Computed values

formula; system; method; remark; result
gas-phase reaction Al(iPr)Cl2 → AlCl2 + iPr; -; a collision-limit estimate on ωB97M(2)//PBE0-D3(BJ); not checked against measurements; "log10 of an upper bound on the high-pressure rate constant in s⁻¹ at 200 °C -15.1; log10 of an upper bound on the high-pressure rate constant in s⁻¹ at 300 °C -9.1; log10 of an upper bound on the high-pressure rate constant in s⁻¹ at 400 °C -4.9"
gas-phase reaction Ti(SiH3)(OMe)3 → Ti(OMe)3 + SiH3; -; a collision-limit estimate on PBE0-D3(BJ); not checked against measurements; "log10 of an upper bound on the high-pressure rate constant in s⁻¹ at 200 °C -1.6; log10 of an upper bound on the high-pressure rate constant in s⁻¹ at 300 °C 2.2; log10 of an upper bound on the high-pressure rate constant in s⁻¹ at 400 °C 4.8"
gas-phase reaction Pb(NH2)4 → Pb(NH2)3 + NH2; -; a collision-limit estimate on ωB97M-V//PBE0-D3(BJ); not checked against measurements; "log10 of an upper bound on the high-pressure rate constant in s⁻¹ at 200 °C -4.4; log10 of an upper bound on the high-pressure rate constant in s⁻¹ at 300 °C -0.4; log10 of an upper bound on the high-pressure rate constant in s⁻¹ at 400 °C 2.4"
gas-phase reaction Co(dmp)3 → Co(dmp)2 + dmp; dmp: 3-dimethylaminopropyl; a collision-limit estimate on PBE0-D3(BJ); "not checked against measurements; a ground state's spin is unsure; at the collision or kT/h limit"; log10 of an upper bound on the high-pressure rate constant in s⁻¹ at 400 °C 13.1
gas-phase reaction [Sc(NEtMe)3]2 → 2 Sc(NEtMe)3; -; a collision-limit estimate on ωB97M-V//PBE0-D3(BJ); not checked against measurements; "log10 of an upper bound on the high-pressure rate constant in s⁻¹ at 200 °C -6.9; log10 of an upper bound on the high-pressure rate constant in s⁻¹ at 300 °C -2.0; log10 of an upper bound on the high-pressure rate constant in s⁻¹ at 400 °C 1.4"
gas-phase reaction TaCl4(NEt2) → TaCl4 + NEt2; -; a collision-limit estimate on PBE0-D3(BJ); not checked against measurements; "log10 of an upper bound on the high-pressure rate constant in s⁻¹ at 200 °C -13.0; log10 of an upper bound on the high-pressure rate constant in s⁻¹ at 300 °C -7.3; log10 of an upper bound on the high-pressure rate constant in s⁻¹ at 400 °C -3.2"
gas-phase reaction Ta(GeH3)Cl4 → TaCl4 + GeH3; -; a collision-limit estimate on ωB97M(2)//PBE0-D3(BJ); not checked against measurements; "log10 of an upper bound on the high-pressure rate constant in s⁻¹ at 200 °C -2.3; log10 of an upper bound on the high-pressure rate constant in s⁻¹ at 300 °C 1.1; log10 of an upper bound on the high-pressure rate constant in s⁻¹ at 400 °C 3.5"
the gas-phase reaction GaCl3(PH3) → GaCl3 + PH3; -; a collision-limit estimate on ωB97M(2)//PBE0-D3(BJ); not checked against measurements; "log10 of an upper bound on the high-pressure rate constant in s⁻¹ at 200 °C 9.8; log10 of an upper bound on the high-pressure rate constant in s⁻¹ at 300 °C 11.1; log10 of an upper bound on the high-pressure rate constant in s⁻¹ at 400 °C 12.0"
gas-phase reaction PPhCl2 → PCl2 + Ph; -; a collision-limit estimate on ωB97M(2)//PBE0-D3(BJ); not checked against measurements; "log10 of an upper bound on the high-pressure rate constant in s⁻¹ at 200 °C -18.5; log10 of an upper bound on the high-pressure rate constant in s⁻¹ at 300 °C -11.9; log10 of an upper bound on the high-pressure rate constant in s⁻¹ at 400 °C -7.2"
gas-phase reaction CuCp(NMe3) → CuCp + NMe3; -; a collision-limit estimate on r2SCAN-D4//PBE0-D3(BJ); not checked against measurements; "log10 of an upper bound on the high-pressure rate constant in s⁻¹ at 200 °C -1.7; log10 of an upper bound on the high-pressure rate constant in s⁻¹ at 300 °C 1.6; log10 of an upper bound on the high-pressure rate constant in s⁻¹ at 400 °C 3.9"
gas-phase reaction NbF5(NHMe2) → NbF5 + HNMe2; -; a collision-limit estimate on ωB97M-V//PBE0-D3(BJ); not checked against measurements; "log10 of an upper bound on the high-pressure rate constant in s⁻¹ at 200 °C 3.6; log10 of an upper bound on the high-pressure rate constant in s⁻¹ at 300 °C 6.2; log10 of an upper bound on the high-pressure rate constant in s⁻¹ at 400 °C 7.9"
gas-phase reaction Ge(mmp)2 → Ge(mmp) + mmp; mmp: 1-methoxy-2-methyl-2-propoxo; a collision-limit estimate on CCSD(T)//PBE0-D3(BJ); not checked against measurements; "log10 of an upper bound on the high-pressure rate constant in s⁻¹ at 200 °C -24.0; log10 of an upper bound on the high-pressure rate constant in s⁻¹ at 300 °C -16.0; log10 of an upper bound on the high-pressure rate constant in s⁻¹ at 400 °C -10.4"
gas-phase reaction Ta(tBu)F4 → TaF4 + tBu; -; a collision-limit estimate on r2SCAN-D4//PBE0-D3(BJ); not checked against measurements; "log10 of an upper bound on the high-pressure rate constant in s⁻¹ at 200 °C -5.7; log10 of an upper bound on the high-pressure rate constant in s⁻¹ at 300 °C -1.3; log10 of an upper bound on the high-pressure rate constant in s⁻¹ at 400 °C 1.8"
gas-phase reaction VCl3(NHtBu) → VCl3 + NHtBu; -; a collision-limit estimate on r2SCAN-D4//PBE0-D3(BJ); not checked against measurements; "log10 of an upper bound on the high-pressure rate constant in s⁻¹ at 200 °C -13.5; log10 of an upper bound on the high-pressure rate constant in s⁻¹ at 300 °C -7.7; log10 of an upper bound on the high-pressure rate constant in s⁻¹ at 400 °C -3.6"
gas-phase reaction [In(vinyl)Cl2]2 → 2 In(vinyl)Cl2; -; a collision-limit estimate on r2SCAN-D4//PBE0-D3(BJ); not checked against measurements; "log10 of an upper bound on the high-pressure rate constant in s⁻¹ at 200 °C 4.9; log10 of an upper bound on the high-pressure rate constant in s⁻¹ at 300 °C 7.4; log10 of an upper bound on the high-pressure rate constant in s⁻¹ at 400 °C 9.1"
the gas-phase reaction SeH(OH) → SeH + OH; -; a collision-limit estimate on CCSD(T)//PBE0-D3(BJ); not checked against measurements; "log10 of an upper bound on the high-pressure rate constant in s⁻¹ at 200 °C -11.3; log10 of an upper bound on the high-pressure rate constant in s⁻¹ at 300 °C -6.5; log10 of an upper bound on the high-pressure rate constant in s⁻¹ at 400 °C -3.0"
gas-phase reaction BMe2Et → BMe2 + Et; -; a collision-limit estimate on ωB97M(2)//PBE0-D3(BJ); not checked against measurements; "log10 of an upper bound on the high-pressure rate constant in s⁻¹ at 200 °C -26.6; log10 of an upper bound on the high-pressure rate constant in s⁻¹ at 300 °C -18.5; log10 of an upper bound on the high-pressure rate constant in s⁻¹ at 400 °C -12.7"
the gas-phase reaction RhI2 → RhI + I; -; a collision-limit estimate on ωB97M-V//PBE0-D3(BJ); "not checked against measurements; a ground state's spin is unsure; spin-orbit coupling is treated only roughly"; "log10 of an upper bound on the high-pressure rate constant in s⁻¹ at 200 °C -1.9; log10 of an upper bound on the high-pressure rate constant in s⁻¹ at 300 °C 1.2; log10 of an upper bound on the high-pressure rate constant in s⁻¹ at 400 °C 3.5"
gas-phase reaction BiMe2(SMe) → BiMe2 + SMe; -; a collision-limit estimate on CCSD(T)//PBE0-D3(BJ); not checked against measurements; "log10 of an upper bound on the high-pressure rate constant in s⁻¹ at 200 °C -6.2; log10 of an upper bound on the high-pressure rate constant in s⁻¹ at 300 °C -1.9; log10 of an upper bound on the high-pressure rate constant in s⁻¹ at 400 °C 1.1"
gas-phase reaction PbEt3 → PbEt2 + Et; -; a collision-limit estimate on ωB97M-V//PBE0-D3(BJ); not checked against measurements; "log10 of an upper bound on the high-pressure rate constant in s⁻¹ at 200 °C 9.3; log10 of an upper bound on the high-pressure rate constant in s⁻¹ at 300 °C 11.0; log10 of an upper bound on the high-pressure rate constant in s⁻¹ at 400 °C 12.3"
gas-phase reaction BCl(OH)2 → B(OH)2 + Cl; -; a collision-limit estimate on CCSD(T)//PBE0-D3(BJ); not checked against measurements; "log10 of an upper bound on the high-pressure rate constant in s⁻¹ at 200 °C -38.5; log10 of an upper bound on the high-pressure rate constant in s⁻¹ at 300 °C -28.8; log10 of an upper bound on the high-pressure rate constant in s⁻¹ at 400 °C -22.0"
gas-phase reaction CuCl(CO) → CuCl + CO; -; a collision-limit estimate on ωB97M(2)//PBE0-D3(BJ); not checked against measurements; "log10 of an upper bound on the high-pressure rate constant in s⁻¹ at 200 °C -4.0; log10 of an upper bound on the high-pressure rate constant in s⁻¹ at 300 °C -0.3; log10 of an upper bound on the high-pressure rate constant in s⁻¹ at 400 °C 2.3"
gas-phase reaction AlEt3(NH2Me) → AlEt3 + MeNH2; -; a collision-limit estimate on CCSD(T)//PBE0-D3(BJ); not checked against measurements; "log10 of an upper bound on the high-pressure rate constant in s⁻¹ at 200 °C 5.8; log10 of an upper bound on the high-pressure rate constant in s⁻¹ at 300 °C 8.0; log10 of an upper bound on the high-pressure rate constant in s⁻¹ at 400 °C 9.5"
gas-phase reaction PHCl2 → PCl2 + H; -; a collision-limit estimate on r2SCAN-D4//PBE0-D3(BJ); not checked against measurements; "log10 of an upper bound on the high-pressure rate constant in s⁻¹ at 200 °C -15.2; log10 of an upper bound on the high-pressure rate constant in s⁻¹ at 300 °C -9.7; log10 of an upper bound on the high-pressure rate constant in s⁻¹ at 400 °C -5.7"
gas-phase reaction As(OEt)3 → As(OEt)2 + OEt; -; a collision-limit estimate on ωB97M(2)//PBE0-D3(BJ); not checked against measurements; "log10 of an upper bound on the high-pressure rate constant in s⁻¹ at 200 °C -16.2; log10 of an upper bound on the high-pressure rate constant in s⁻¹ at 300 °C -9.8; log10 of an upper bound on the high-pressure rate constant in s⁻¹ at 400 °C -5.2"
gas-phase reaction SiMe3(Me-amd) → SiMe2(Me-amd) + Me; Me-amd: N,N'-dimethylacetamidinato; a collision-limit estimate on CCSD(T)//PBE0-D3(BJ); not checked against measurements; "log10 of an upper bound on the high-pressure rate constant in s⁻¹ at 200 °C -20.2; log10 of an upper bound on the high-pressure rate constant in s⁻¹ at 300 °C -13.4; log10 of an upper bound on the high-pressure rate constant in s⁻¹ at 400 °C -8.6"
gas-phase reaction B(iPr)Cl2 → BCl2 + iPr; -; a collision-limit estimate on r2SCAN-D4//PBE0-D3(BJ); not checked against measurements; "log10 of an upper bound on the high-pressure rate constant in s⁻¹ at 200 °C -21.6; log10 of an upper bound on the high-pressure rate constant in s⁻¹ at 300 °C -14.4; log10 of an upper bound on the high-pressure rate constant in s⁻¹ at 400 °C -9.4"
the gas-phase reaction SbH2(NCO) → SbH2 + NCO; -; a collision-limit estimate on r2SCAN-D4//PBE0-D3(BJ); not checked against measurements; "log10 of an upper bound on the high-pressure rate constant in s⁻¹ at 200 °C -15.3; log10 of an upper bound on the high-pressure rate constant in s⁻¹ at 300 °C -9.6; log10 of an upper bound on the high-pressure rate constant in s⁻¹ at 400 °C -5.5"
gas-phase reaction TeMe(NCO) → TeMe + NCO; -; a collision-limit estimate on r2SCAN-D4//PBE0-D3(BJ); "not checked against measurements; spin-orbit coupling is treated only roughly"; "log10 of an upper bound on the high-pressure rate constant in s⁻¹ at 200 °C -9.1; log10 of an upper bound on the high-pressure rate constant in s⁻¹ at 300 °C -4.4; log10 of an upper bound on the high-pressure rate constant in s⁻¹ at 400 °C -1.2"
gas-phase reaction AsMe2(vinyl) → AsMe2 + vinyl; -; a collision-limit estimate on PBE0-D3(BJ); not checked against measurements; "log10 of an upper bound on the high-pressure rate constant in s⁻¹ at 200 °C -13.9; log10 of an upper bound on the high-pressure rate constant in s⁻¹ at 300 °C -8.1; log10 of an upper bound on the high-pressure rate constant in s⁻¹ at 400 °C -4.1"
gas-phase reaction Ir(EtCp)(C2H4)2 → Ir(C2H4)2 + EtCp; -; a collision-limit estimate on ωB97M-V//PBE0-D3(BJ); not checked against measurements; "log10 of an upper bound on the high-pressure rate constant in s⁻¹ at 200 °C -18.4; log10 of an upper bound on the high-pressure rate constant in s⁻¹ at 300 °C -11.6; log10 of an upper bound on the high-pressure rate constant in s⁻¹ at 400 °C -6.9"
gas-phase reaction S(NEt2)2 → S(NEt2) + NEt2; -; a collision-limit estimate on PBE0-D3(BJ); not checked against measurements; "log10 of an upper bound on the high-pressure rate constant in s⁻¹ at 200 °C 0.1; log10 of an upper bound on the high-pressure rate constant in s⁻¹ at 300 °C 3.6; log10 of an upper bound on the high-pressure rate constant in s⁻¹ at 400 °C 6.1"